Computed values

compound; symmetry; method; heat of formation [eV/atom]
Rh₅Cd₂SiB₂; Pmmm, orthorhombic; r2SCAN; -0.4
Ti₅AlB₈; P6₃/mmc, hexagonal; r2SCAN; -1.0